r²SCAN gives an O atom (bonded to 1 In and 2 Zn; to 1 In and 3 Zn without the defect; 3.80 Å from the defect) at interstitial H (charge +1; as a hydroxyl; nearest metals Zn at 2.5 Å, In at 2.5 Å, Zn at 2.8 Å, In at 2.8 Å and Zn at 2.8 Å) in amorphous phase of In-Ga-Zn-O with 1:3:6 cation stoichiometry (remark: such values missed their lab check; a learned potential made the glass) a ¹⁷O quadrupole coupling constant (C_Q) of 4.63 MHz and a quadrupolar asymmetry parameter ηQ of 0.35.

HSE06 on r2SCAN geometries predicts that an O atom (bonded to 1 In and 2 Ga; 3.71 Å from the defect) at interstitial H (charge -1; as H on metal; nearest metals Zn at 1.6 Å, Ga at 2.2 Å, Zn at 2.7 Å, Ga at 2.9 Å and In at 3.0 Å) in amorphous phase of In-Ga-Zn-O with 1:3:2 cation stoichiometry (remark: such values missed their lab check; a learned potential made the glass; usually not the lowest form at this charge) has a ¹⁷O quadrupole coupling constant (C_Q) of 5.92 MHz.

HSE06 on r2SCAN geometries predicts that an O atom (bonded to 2 In and 2 Zn; 2.74 Å from the defect) at an O vacancy (charge +2; the missing O was bonded to 1 In, 1 Ga and 2 Zn; nearest metals Zn at 2.0 Å, Ga at 2.1 Å, In at 2.3 Å, Zn at 2.8 Å and Zn at 3.0 Å) in amorphous phase of In-Ga-Zn-O with 5:1:6 cation stoichiometry (remark: such values missed their lab check; a learned potential made the glass) has a ¹⁷O quadrupole coupling constant (C_Q) of 3.71 MHz.

HSE06 on r2SCAN geometries gives an O atom (bonded to 2 In and 2 Zn; 3.48 Å from the defect) at interstitial H (charge -1; as a hydroxyl; nearest metals Ga at 2.5 Å, Zn at 2.6 Å, Zn at 2.7 Å, In at 2.7 Å and Zn at 2.8 Å) in non-crystalline InGaZnO4 formed by cooling at 270 kelvin per picosecond (remark: such values missed their lab check; a learned potential made the glass; it may ionize in a larger cell; metals trap two of the electrons, and in HSE06 such forms are almost never as stable as charge +1; includes a lasting rearrangement of the glass) a ¹⁷O quadrupole coupling constant (C_Q) of 2.16 MHz.

HSE06 on r2SCAN geometries predicts that an O atom (bonded to 2 In and 1 Ga; 2.53 Å from the defect) at interstitial H (charge -1; as H on metal; nearest metals In at 1.8 Å, In at 2.2 Å, Zn at 2.4 Å, In at 2.5 Å and In at 3.1 Å) in amorphous phase of In-Ga-Zn-O with 4:2:3 cation stoichiometry (remark: such values missed their lab check; a learned potential made the glass; usually not the lowest form at this charge) has a ¹⁷O quadrupole coupling constant (C_Q) of 5.34 MHz.

r2SCAN with semicore states gives an O atom (bonded to 1 In and 2 Ga at 1.87 to 2.16 Å) in amorphous In-Ga-Zn oxide (In:Ga:Zn = 1:1:2) (defect-free, quenched sample 4) (remark: such values missed their lab check; a learned potential made the glass) a ¹⁷O quadrupole coupling constant (C_Q) of 6.11 MHz.

HSE06 on r2SCAN geometries gives an O atom (bonded to 1 Ga and 2 Zn; 3.28 Å from the defect) at an O vacancy holding one H (charge +1; as H on metal; the missing O was bonded to 4 Zn; nearest metals Zn at 1.8 Å, Zn at 1.9 Å, Zn at 1.9 Å, Zn at 2.7 Å and Ga at 3.8 Å) in amorphous Ga-Zn oxide (Ga:Zn = 1:5) (remark: such values missed their lab check; a learned potential made the glass) a ¹⁷O quadrupole coupling constant (C_Q) of 4.46 MHz.

r2SCAN with semicore states gives an O atom (bonded to 3 Ga at 1.83 to 2.14 Å) in amorphous In-Ga mixed oxide with a molar In-to-Ga ratio of 1:5 (defect-free, quenched sample 2) (remark: such values missed their lab check; a learned potential made the glass) a ¹⁷O quadrupole coupling constant (C_Q) of 4.86 MHz.

LAK on r2SCAN geometries predicts that an O atom (bonded to 2 In and 2 Zn; 3.27 Å from the defect) at interstitial H (charge +1; as a hydroxyl; nearest metals Ga at 2.4 Å, Zn at 2.7 Å, Zn at 2.8 Å, Zn at 2.9 Å and Ga at 3.0 Å) in amorphous In-Ga-Zn oxide (In:Ga:Zn = 3:1:1) (remark: such values missed their lab check; a learned potential made the glass) has a ¹⁷O quadrupole coupling constant (C_Q) of -2.09 MHz.

LAK on r2SCAN geometries gives an O atom (bonded to 1 In, 1 Ga and 1 Zn at 1.83 to 2.14 Å) in amorphous phase of In-Ga-Zn-O with 1:1:4 cation stoichiometry (defect-free, quenched sample 3) (remark: such values missed their lab check; a learned potential made the glass) a ¹⁷O quadrupole coupling constant (C_Q) of 4.77 MHz.

HSE06 on r2SCAN geometries gives an O atom (bonded to 2 In and 1 Ga at 1.83 to 2.17 Å) in amorphous phase of In-Ga-Zn-O with 2:1:1 cation stoichiometry (defect-free, quenched sample 7) (remark: such values missed their lab check; a learned potential made the glass) a ¹⁷O quadrupole coupling constant (C_Q) of 6.17 MHz.

r2SCAN with semicore states gives an O atom (bonded to 2 In and 1 Ga at 1.82 to 2.28 Å) in amorphous phase of In-Ga-Zn-O with 10:1:1 cation stoichiometry (defect-free, quenched sample 1) (remark: such values missed their lab check; a learned potential made the glass) a ¹⁷O quadrupole coupling constant (C_Q) of -4.61 MHz.

HSE06 on r2SCAN geometries gives an O atom (bonded to 2 In and 2 Zn at 1.95 to 2.49 Å) in amorphous In-Zn oxide (In:Zn = 1:1) (defect-free, quenched sample 4) (remark: such values missed their lab check; a learned potential made the glass) a ¹⁷O quadrupole coupling constant (C_Q) of -3.13 MHz.

r²SCAN predicts that an O atom (bonded to 4 Zn at 1.92 to 2.17 Å) in amorphous In-Zn oxide (In:Zn = 1:3) (defect-free, quenched sample 1) (remark: such values missed their lab check; a learned potential made the glass) has a ¹⁷O quadrupole coupling constant (C_Q) of -2.16 MHz and a quadrupolar asymmetry parameter ηQ of 0.60.

LAK on r2SCAN geometries predicts that an O atom (bonded to 4 In; 3.54 Å from the defect) at an O vacancy holding one H (charge +1; as H on metal; the missing O was bonded to 4 In; nearest metals In at 1.8 Å, In at 2.6 Å, In at 2.6 Å, In at 3.6 Å and In at 3.6 Å) in glassy In2O3 (remark: such values missed their lab check; a learned potential made the glass; includes a lasting rearrangement of the glass) has a ¹⁷O quadrupole coupling constant (C_Q) of -1.80 MHz.

HSE06 on r2SCAN geometries gives an O atom (bonded to 1 Ga and 2 Zn; 3.79 Å from the defect) at an O vacancy holding two H (charge +2; as one H on metal and a hydroxyl; the missing O was bonded to 3 Ga; nearest metals Ga at 1.6 Å, Ga at 2.0 Å, Ga at 2.3 Å, Zn at 3.1 Å and Ga at 3.2 Å) in amorphous Ga-Zn mixed oxide with a molar Ga-to-Zn ratio of 2:1 (remark: such values missed their lab check; a learned potential made the glass) a ¹⁷O quadrupole coupling constant (C_Q) of 5.52 MHz.

LAK on r2SCAN geometries predicts that an O atom (bonded to 2 Ga and 1 Zn at 1.83 to 1.94 Å) (the higher in coupling of 2 such) in amorphous phase of In-Ga-Zn-O with 3:1:2 cation stoichiometry (defect-free, quenched sample 4) (remark: such values missed their lab check; a learned potential made the glass) has a ¹⁷O quadrupole coupling constant (C_Q) of 5.24 MHz.

HSE06 on r2SCAN geometries predicts that an O atom (bonded to 3 In and 1 Zn; 2.96 Å from the defect) at interstitial H (charge -1; as H on metal; nearest metals In at 1.9 Å, In at 2.0 Å, In at 2.7 Å, In at 2.9 Å and In at 3.4 Å) in amorphous In-Zn mixed oxide with a molar In-to-Zn ratio of 5:1 (remark: such values missed their lab check; a learned potential made the glass; usually not the lowest form at this charge; includes a lasting rearrangement of the glass) has a ¹⁷O quadrupole coupling constant (C_Q) of -2.37 MHz.

HSE06 on r2SCAN geometries predicts that an O atom (bonded to 3 In; 3.72 Å from the defect) at an O vacancy holding two H (charge 0; as two H on metals; the missing O was bonded to 2 In and 1 Zn; nearest metals In at 2.0 Å, Zn at 2.3 Å, In at 2.4 Å, Ga at 2.8 Å and Ga at 3.4 Å) in amorphous phase of In-Ga-Zn-O with 3:2:1 cation stoichiometry (remark: such values missed their lab check; a learned potential made the glass) has a ¹⁷O quadrupole coupling constant (C_Q) of 5.35 MHz.

r²SCAN predicts that an O atom (bonded to 1 Ga and 2 Zn; to 2 Ga and 1 Zn without the defect; 2.83 Å from the defect) at interstitial H (charge -1; as H on metal; nearest metals Ga at 1.5 Å, Ga at 1.9 Å, Ga at 3.1 Å, Ga at 3.6 Å and In at 3.8 Å) in amorphous phase of In-Ga-Zn-O with 2:3:1 cation stoichiometry (remark: such values missed their lab check; a learned potential made the glass; usually not the lowest form at this charge; includes a lasting rearrangement of the glass; the sign means little, as η is near 1) has a ¹⁷O quadrupole coupling constant (C_Q) of -4.21 MHz and a quadrupolar asymmetry parameter ηQ of 0.97.

r²SCAN gives an O atom (bonded to 1 Ga and 3 Zn; 3.99 Å from the defect) at an O vacancy (charge 0; the missing O was bonded to 1 In and 2 Ga; nearest metals Ga at 1.4 Å, In at 1.7 Å, Ga at 2.9 Å, Zn at 3.3 Å and Ga at 3.4 Å) in amorphous phase of In-Ga-Zn-O with 1:2:1 cation stoichiometry (remark: such values missed their lab check; a learned potential made the glass) a ¹⁷O quadrupole coupling constant (C_Q) of -3.70 MHz and a quadrupolar asymmetry parameter ηQ of 0.37.

r²SCAN predicts that an O atom (bonded to 2 In and 1 Ga at 1.79 to 2.09 Å) in amorphous phase of In-Ga-Zn-O with 2:1:2 cation stoichiometry (defect-free, quenched sample 4) (remark: such values missed their lab check; a learned potential made the glass) has a ¹⁷O quadrupole coupling constant (C_Q) of 5.19 MHz and a quadrupolar asymmetry parameter ηQ of 0.52.

LAK on r2SCAN geometries predicts that an O atom (bonded to 1 In, 1 Ga and 1 Zn; 3.70 Å from the defect) at interstitial H (charge -1; as H on metal; nearest metals Ga at 1.5 Å, Ga at 2.5 Å, In at 2.6 Å, In at 3.0 Å and In at 3.1 Å) in amorphous phase of In-Ga-Zn-O with 2:2:1 cation stoichiometry (remark: such values missed their lab check; a learned potential made the glass; usually not the lowest form at this charge; includes a lasting rearrangement of the glass) has a ¹⁷O quadrupole coupling constant (C_Q) of 4.63 MHz.